First-principles data

Compound, Space group, System, Method, Calculated band gap [eV]
Y2ScAlO6, R-3, -, LDA, 4.3
Pb5SnS5Se, P3m1, -, HSE06, 0.7
InGa4P5, I-4m2, at the lattice parameters of InGa4As5, HSE06, 1.5
GaAlN2, P4/nmm, -, DD-RSH-CAM, 4.0